Task: estimate the r2SCAN result for LaOsGe3 (I4mm).
Answer: resistivity from phonons at 300 K (in the basal plane) 41.64 μΩ cm, resistivity from phonons at 300 K (along c) 23.39 μΩ cm, electron-phonon coupling constant λ 0.393 and electrons' mean free path at 300 K 6.529 nm

Task: estimate the PBEsol result for Ir2ZnGa (P4/mmm) (on the lattice of Ir2ZnAl).
Answer: density of states within about 0.2 eV of the Fermi level 0.210 states/eV per atom, mean Fermi velocity 10.16 10⁵ m/s, Drude plasma energy (mean over directions) 6.774 eV, Drude plasma energy (in the basal plane) 6.852 eV, Drude plasma energy (along c) 6.614 eV and resistivity times mean free path, ρλ (mean over directions) 11.12 10⁻¹⁶ Ω m²

Q: What does r2SCAN+rVV10 give for Pb3SSe2 (C2/c) (remark: doubtful)?
A: The mean electron mass is 0.15 m_e.

Task: estimate the SevenNet-l3i5 (machine-learned potential) result for LiCu2SbS4 (I-42m).
Answer: energy of formation -0.44 eV/atom

Q: What does HSE06 give for BeAg2TiSe4 (I-4) (under 3 GPa pressure) (remark: without LO-TO splitting)?
A: The top optical phonon is 484 cm-1.

Q: What does r2SCAN give for WAlB (Cmcm)?
A: The density of states within about 0.2 eV of the Fermi level is 0.201 states/eV per atom, the Drude plasma energy (mean over directions) is 3.495 eV and the resistivity times mean free path, ρλ (mean over directions) is 23.05 10⁻¹⁶ Ω m².

Task: estimate the optB86b-vdW result for Ca2Pt3Ag (R-3m).
Answer: density of states within about 0.2 eV of the Fermi level 0.560 states/eV per atom

Q: What does HSE06 give for Zn4Si (I-42m)?
A: The lowest optical phonon at the zone centre (negative if imaginary) is -45.11 cm⁻¹.

Q: What does r2SCAN+D3(BJ) give for Nb2Te (P4/nmm)?
A: The lattice constant a is 3.472 Å, the lattice constant c is 10.63 Å, the density is 8.125 g/cm³, the mean distance to the nearest neighbour is 2.858 Å and the mean distance from Te to its 5 nearest neighbours is 2.883 Å.

Task: estimate the HSE06 result for MgNi (R-3m).
Answer: density of states within about 0.2 eV of the Fermi level 0.492 states/eV per atom

Task: estimate the PET-OMAD-S (machine-learned potential) result for BaSrSi (F-43m) (remark: without LO-TO splitting).
Answer: top optical phonon 174 cm-1

Task: estimate the PBEsol result for Cs3TeO4F (P-43m) (ε_biax = +3% in the (111) plane, all other strains zero).
Answer: energy relative to the unstrained cell 6.911 meV/atom and mean in-plane stress, positive in tension 1.299 GPa

Q: What does HSE06 give for AgIn5 (P4/mmm) (remark: without LO-TO splitting)?
A: The top optical phonon is 111 cm-1.

Task: estimate the HSE06 result for Ag2ZnSiO4 (Pc) ([001] axis strained by +1%, remaining dimensions unchanged).
Answer: mean distance to the nearest neighbour 1.860 Å, shortest distance from O to its first shell of neighbours 1.635 Å and longest distance from O to its first shell of neighbours 1.644 Å

Q: What does LDA give for Cu6ZnAl (P-6m2) (remark: doubtful: it includes the strain energy of another functional's geometry)?
A: The energy of formation is -0.14 eV/atom.

Q: What does rSCAN give for HgYAuGa (F-43m) (cell parameters taken from MgYAuGa)?
A: The density of states within about 0.2 eV of the Fermi level is 0.361 states/eV per atom.